Within RPBE-D3//r2SCAN+rVV10, C$_{2}$H$_{6}$ on Si(100)-(2×1) where every dimer carries one OH on one atom and one H on the other, the OH always on the same side of the row (intact molecule, surface coverage 0.85 nm^-2) (remark: not checked against measurements) is found to have an adsorption energy (negative if bound) of -0.20 eV. the first transition state in the aqueous cleavage of the Ge-Ge bond of Ge(GeH3)(OH)2-GeH3 (a cluster model of germanium) by water (helped by HF) (3 further explicit waters, etchant at 1 mol/L, direct path with no adduct; at this point: Ge-O forms, Ge-Ge breaks and 3 H transfers) was studied in ωB97M-V/SMD//B3LYP-D4, where its Ge-Ge Wiberg bond order (bond to the leaving group) equals 0.16, its intrinsic atomic orbital charge on the central Ge equals 1.28 e, its intrinsic atomic orbital charge on the leaving Ge equals -0.38 e and its Ge-O Wiberg bond order (forming bond) equals 0.69. F_i in a-In-Ga-Zn-O (In:Ga:Zn = 2:1:2) (site where it relaxes to a fluoride ion in charge state -1, d(F–In) = 2.12, 2.48 Å, d(F–Zn) = 2.39 Å, E$_{F}$ = E$_{CBM}$, μ_F = ½E(F$_{2}$)) was studied in hybrid DFT (HSE06) (remark: a learned potential made the glass; not checked against measurements; one site in one model), where its formation energy (charge -1) equals -3.29 eV. Within r2SCAN + T-matrix, a Zn interstitial defect (Zn$_{i}$) in zinc-blende Ge$_{0.5}$Si$_{0.5}$ (F-43m, #216) (ordered cell, neutral defect) (remark: not checked against measurements; the real, disordered material conducts heat much less well) is found to have a resonant phonon-scattering frequency of 2.2 THz. the gas-phase dissociative electron attachment e⁻ + Zn(NEt2)2 → Zn(NEt2) + NEt2⁻ was studied in B2GP-PLYP-D3(BJ)//ωB97X-D3(BJ) (remark: not checked against measurements), where its thermochemical threshold energy at 0 K equals 2.50 eV. Within LAK on r2SCAN geometries, a Zn atom (neighbours O at 1.94, 1.97, 1.98 and 2.11 Å; nearest metal Zn at 2.80 Å; 2.64 Å from the defect) at an O vacancy (charge +2; the missing O was bonded to 2 In and 2 Zn; nearest metals In at 2.1 Å, Zn at 2.6 Å, Zn at 2.6 Å, In at 2.7 Å and Zn at 3.2 Å) in amorphous In-Zn oxide (In:Zn = 1:3) (remark: such values missed their lab check; a learned potential made the glass; includes a lasting rearrangement of the glass; the sign means little, as η is near 1) is found to have a quadrupole coupling C_Q of ⁶⁷Zn of -14.8 MHz and a field-gradient asymmetry η of 0.97. Within HSE06+rVV10 on r2SCAN+rVV10 geometries, Cd/1T-PtSe$_{2}$ monolayer with one upper-face Se monovacancy (one Cd atom, no substrate) (remark: not checked against measurements; assumes that the spin changes freely) is found to have a barrier to pass through the sheet from where it lands (from above) of 2.15 eV and a barrier to pass through the sheet from where it lands (from below) of 0.79 eV. A Ga atom (neighbours O at 1.88, 1.89 and 1.91 Å; nearest metal Zn at 2.82 Å; 1.59 Å from the defect) with the most spin in its sphere at an O vacancy (charge +1; the missing O was bonded to 1 In and 2 Ga; nearest metals Ga at 1.6 Å, Ga at 2.8 Å, In at 2.8 Å, In at 2.9 Å and Zn at 3.2 Å) in amorphous phase of In-Ga-Zn-O with 1:2:1 cation stoichiometry was studied in LAK on r2SCAN geometries (remark: not checked against measurements; a learned potential made the glass; the isotropic part lacks core polarization; this form is never the stable one in HSE06), where its isotropic ⁶⁹Ga hyperfine coupling equals 3357 MHz, its principal ⁶⁹Ga hyperfine value (smallest in size) equals 3274 MHz, its principal ⁶⁹Ga hyperfine value (middle in size) equals 3276 MHz and its principal ⁶⁹Ga hyperfine value (largest in size) equals 3520 MHz. Within one-shot HSE06 on r2SCAN+rVV10 orbitals and geometries, a free-standing (100) film of 6 cation layers cut from antipolar orthorhombic (Pbca) ZrO2 (indexed on a 10.1 × 5.3 × 5.1 Å cell, with 4 H2O taken up on each face per 27 Å² cell) (remark: the same calculation in r2SCAN+rVV10 missed its lab check) is found to have a surface energy (mean of both faces, relative to the crystal and free H2O at 0 K) of -0.63 J/m² and an energy change from the bare film (per H2O taken up, negative if favorable) of -0.996 eV. the Si-H oxidation step for SiGe in aqueous PAA (peracetic acid) modeled with the Si(GeH$_{3}$)(SiH$_{3}$)(OH)-H cluster (3 extra explicit H2O, [etchant] = 1 M, multistep oxidation pathway) was studied in ωB97M-V/SMD//B3LYP-D4 (remark: this method missed its lab check; in ωB97M-V/SMD it lies below a neighboring minimum, so is no barrier from that side), where its Gibbs energy of the first transition state relative to the separated reactants (Si-O forms and 2 H transfers, 25 °C) equals 68.0 kJ/mol and its Gibbs energy of the second transition state relative to the separated reactants (2 H transfers, 25 °C) equals 69.2 kJ/mol. Within PBEsol on HSE06 geometries, substitutional P on the O site (PO) in rock-salt MgO (charge 0, spin 1/2, about D3d symmetry, nucleus: O with 6 Mg at 2.09 to 2.18 Å, 3.01 Å from the atom with the most spin, mean of 6 alike) is found to have an isotropic ¹⁷O hyperfine coupling a of -14.3 MHz, an axial ¹⁷O hyperfine coupling b (A∥ = a + 2b) of -7.58 MHz, a quadrupole coupling eQVzz/h of ¹⁷O of -0.43 MHz and a net spin on the atom (in its Voronoi cell) of 0.049 electrons. thermal ALD of TiSi2 on Si-terminated C49-TiSi2(021) (axes a < c < b) from Ti(N(CH3)2)4, then SiH3Cl (doses: 10 Pa for 2 s then 100 Pa for 10 s, with 5 s purges) was studied in a mean-field microkinetic model on rev-vdW-DF2 (worse than guessing on published processes) (remark: this model missed its lab check; the model has no sink for the precursor's carbon, so any that stays limits growth; saturation is unsure, as dense layers rebuild the surface; no growth of TiSi2, with solid SiC favoured; that may be false, as this functional puts deposition too far uphill), where its net Si growth per cycle (300 °C) equals 0.00 atoms/nm², its net Ti growth per cycle (300 °C) equals 0.00 atoms/nm², its net Si growth per cycle (400 °C) equals 0.00 atoms/nm² and its net Ti growth per cycle (400 °C) equals 0.00 atoms/nm². Within harmonic transition-state theory on RPBE//rev-vdW-DF2, CH$_{3}$C* → CH$_{3}$* + C* on Si-terminated Mo$_{3}$Si(110) is found to have a log10 of the forward rate constant in s⁻¹ (200 °C) of -7.4, a log10 of the forward rate constant in s⁻¹ (300 °C) of -3.8, a log10 of the forward rate constant in s⁻¹ (400 °C) of -1.4 and a log10 of the backward rate constant in s⁻¹ (300 °C, per site at unit coverages) of 1.8. Within rev-vdW-DF2, the decomposition of surface-bound BN(CH$_{3}$)$_{2}$ to surface-bound N(CH$_{3}$)$_{2}$ and boron adatom on Mo(110) (remark: not checked against measurements) is found to have a reaction energy (each species adsorbed separately) of 0.47 eV. A Ga atom (bonded to 5 O at 1.84 to 2.04 Å) in amorphous phase of In-Ga-Zn-O with 1:4:1 cation stoichiometry (undefected host, quenched structure no. 1) was studied in r2SCAN with semicore states (remark: such values missed their lab check; a learned potential made the glass), where its quadrupole coupling C_Q of ⁷¹Ga equals 26.0 MHz. Within transition-state theory on ωB97M-V//r2SCAN+rVV10, tetrakis(tert-butoxo)hafnium adsorbed on β-phase Si$_{3}$N$_{4}$(0001) covered by 6.0 OH and 6.0 NH per nm² (1.50 nm² supercell) (remark: not checked against measurements; the slab has a lower form) is found to have a Arrhenius activation energy of molecular desorption (250 °C) of 1.10 eV, a log10 of the rate constant of molecular desorption in s⁻¹ (150 °C) of 8.2, a log10 of the rate constant of molecular desorption in s⁻¹ (250 °C) of 10.7 and a log10 of the rate constant of molecular desorption in s⁻¹ (350 °C) of 12.4. the gas-phase reaction MoOF4 + SiH3NHSiH3 → Mo(N(SiH3)2)(OH)F4 (second reactant: a molecular model of an imide bridge; surface modeled: silicon nitride) was studied in ωB97M-V//ωB97X-D3(BJ) (remark: not checked against measurements), where its activation enthalpy at 298 K (from separated reactants, singlet path) equals 148.5 kJ/mol. Within transition-state theory on HSE06-D3(BJ)//r2SCAN+rVV10, the reaction O-MoO2Cl* + H2O → O-MoO2(OH)* + HCl (co-reactant's ligand exchange; following O-H* + MoO2Cl2 → O-MoO2Cl* + HCl; the grafted Mo is bonded to two O of the surface) on hydroxylated monoclinic HfO$_{2}$(-111) with 2.3 terminal and 2.3 bridging OH/nm² (1.31 nm² surface cell) (remark: r2SCAN+rVV10 missed its lab check on barriers; a higher saddle may lie on the way; the barrier may be largely the molecule's release from another site) is found to have a log10 of the rate of crossing the barrier in s⁻¹ (from the gas at 1 Torr, per free site, 400 °C) of -0.4, a log10 of the rate constant of crossing the barrier in s⁻¹ (from the adsorbed state, 100 °C) of -9.1, a log10 of the rate constant of crossing the barrier in s⁻¹ (from the adsorbed state, 200 °C) of -4.3, a log10 of the rate constant of crossing the barrier in s⁻¹ (from the adsorbed state, 300 °C) of -1.2 and a log10 of the rate constant of crossing the barrier in s⁻¹ (from the adsorbed state, 400 °C) of 0.9. The reaction Hf-N + H2O → Hf-OH + H-N of one molecule with one Hf-N bond in Hf$_{2}$Si$_{2}$O$_{5}$N$_{2}$ (amorphous) (one site selected for low TS energy, d(Hf–N) = 2.01 Å, attacked Hf with 3 O and 2 N neighbors, leaving N with 4 Hf, ∠Hf–N–Hf = 96°, 103°, 151° from the attacked bond) was studied in r2SCAN on r2SCAN+rVV10 geometries (remark: the same calculation in r2SCAN+rVV10 missed its lab check on reaction energies; a learned potential made the glass; other bonds change too; the search is unsure in glasses with a metal; the attacked bond doesn't fully break), where its reaction energy (from the free gas and the empty glass, negative if favourable) equals -1.43 eV. Within r2SCAN on HSE06 geometries, the H-C pair (H$_{i}$–C$_{Al}$) in α-Al$_{2}$O$_{3}$ (R-3c, #167) (charge -1, spin 1/2, about C1 symmetry, nucleus: C with 1 H at 1.05 Å and 2 O at 1.40 to 1.42 Å, part of the defect and with the most spin) (remark: this charge is never the stable one; in a test radical the isotropic part was over 25% off the all-electron value) is found to have an isotropic ¹³C hyperfine coupling a of 501 MHz and an axial ¹³C hyperfine coupling b (A∥ = a + 2b) of 80.6 MHz. Within TASK on r2SCAN geometries, SiGe (F-43m) with Bi on 6.25% of the Si sites (1.5×10²¹ cm⁻³) (ordered alloy, periodic array of neutral dopants, at the undoped r2SCAN lattice, no spin-orbit coupling) (remark: not checked against measurements) is found to have an energy of the conduction valley at L relative to the band edge (undoped host) of 0.541 eV. Within r2SCAN+rVV10, a short-circuited Pt(111)/wurtzite Al$_{0.67}$Sc$_{0.33}$N(0001)/Pt(111) capacitor (8 cation planes thick, ordered alloy with zigzag chains of the rarer cation, fcc Pt strained to fit the film, abrupt single-domain model, with 2/3 N added for each outermost cation at its top interface, polarized away from the top interface, planes counted from the interface that the polarization points away from) (remark: not checked against measurements; an electrode reconstructed) is found to have an out-of-plane polar cation-anion offset in cation plane 7 of 0.50 Å and an out-of-plane polar cation-anion offset in cation plane 8 of 0.55 Å. the gas-phase ion-pair formation e⁻ + NHEt → CH2=NH⁺ + CH3⁻ + e⁻ (parent molecule: ethylaminyl radical) was studied in PBE0-D3(BJ)//ωB97X-D3(BJ) (remark: not checked against measurements), where its thermochemical threshold energy at 0 K equals 10.84 eV. Within PBEsol on r2SCAN geometries, interstitial Ag in amorphous W$_{2}$N (relaxed from the largest voids, site-averaged) (remark: the same calculation in r2SCAN missed its lab check; a learned potential made the glass; other atoms move most in some hops; the glass settled further at some sites; single hops understate the barrier to diffusion) is found to have a barrier of the easiest single hop of 1.77 eV and a solution energy at the easiest hop's saddle (against bulk Ag) of 2.95 eV. Within r2SCAN+rVV10, acetic acid adsorbed on a free monolayer of WS2 (coverage 0.72 per nm², intact) is found to have a deformation energy of the surface of 0.00 eV, a deformation energy of the adsorbate of 0.00 eV, an interaction energy of the deformed adsorbate and surface of -0.31 eV and a nonlocal dispersion term of the adsorption energy of -0.21 eV. the PbH$_{2}$⁺ (weakly bound adduct) + H⁻ channel in electron-impact dipolar dissociation of gas-phase PbH$_{3}$ was studied in PBE0-D3(BJ)//ωB97X-D3(BJ) (remark: not checked against measurements), where its thermochemical threshold energy at 0 K equals 7.52 eV. Within optB88-vdW//rev-vdW-DF2, the reaction of adsorbed cyclo[CCH$_{2}$CH$_{2}$CHCHCH$_{2}$CH$_{2}$CH] with adsorbed O to adsorbed cyclo[CCH$_{2}$CH$_{2}$CHCCH$_{2}$CH$_{2}$CH] and OH on Ir(111) (remark: the same calculation in rev-vdW-DF2 missed its lab check) is found to have an activation barrier from the separately adsorbed reactants of 1.26 eV. Within RPBE//rev-vdW-DF2, scission of surface-bound Rh(PF$_{3}$)$_{3}$ into surface-bound Rh(PF$_{3}$)$_{2}$ and PF$_{3}$ on the Al/Rh termination of RhAl(110) (remark: this method puts whole depositions too far uphill) is found to have a reaction energy (each species adsorbed separately) of -0.85 eV. Within HSE06 + Boltzmann transport with a constant relaxation time, Nb$_{7}$As$_{4}$ (C2/m, #12) (crystal structure from r²SCAN, cell edges b, c, a in order of increasing length) (remark: the same calculation in r2SCAN missed its lab check on Hall coefficients for a constant mean free path; a component's sign depends on the scattering that is assumed) is found to have an ordinary weak-field Hall coefficient at 295 K (negative if electron-like) (averaged over directions) of -2.83 ×10⁻¹⁰ m³/C. the gas-phase dissociative ionization e⁻ + SiBr(NMe2)3 → SiBr(NMe2)2 + NMe2⁺ + 2 e⁻ was studied in B2GP-PLYP-D3(BJ)//ωB97X-D3(BJ) (remark: not checked against measurements; a ground state's spin is unsure; the ion is taken intact, though it has a lower isomer), where its thermochemical threshold energy at 0 K equals 12.95 eV. A Zn atom (neighbours O at 1.93, 1.95, 1.96 and 2.02 Å; nearest metal Ga at 2.93 Å; 2.79 Å from the defect) at an O vacancy (charge +1; the missing O was bonded to 1 Ga and 2 Zn; nearest metals Ga at 1.8 Å, Zn at 2.0 Å, Zn at 2.7 Å, Zn at 2.8 Å and Zn at 2.8 Å) in non-crystalline Ga-Zn oxide of metal composition Ga:Zn = 1:5 was studied in HSE06 on r2SCAN geometries (remark: not checked against measurements; a learned potential made the glass; the isotropic part lacks core polarization; this form is never the stable one in HSE06), where its isotropic ⁶⁷Zn hyperfine coupling equals -9.6 MHz, its principal ⁶⁷Zn hyperfine value (smallest in size) equals -8.8 MHz, its principal ⁶⁷Zn hyperfine value (middle in size) equals -9.8 MHz and its principal ⁶⁷Zn hyperfine value (largest in size) equals -10.1 MHz. the surface reaction Ti(NH$_{2}$)I$_{2}$(ads) + H(ads) → Ti(NH$_{2}$)I(ads) + HI(ads) on N/Ti-terminated TiN(100) was studied in r2SCAN+rVV10//rev-vdW-DF2 (remark: this method puts whole depositions too far uphill), where its reaction energy (each species adsorbed separately) equals 2.14 eV.